First-principles data

PBE0-D3(BJ) run on gaseous WBr finished: energy of the broken-symmetry quartet relative to the sextet = 84.0 kJ/mol
r²SCAN-D4//PBE0-D3(BJ) run on gaseous WCl finished: energy of the broken-symmetry quartet relative to the sextet = 69.4 kJ/mol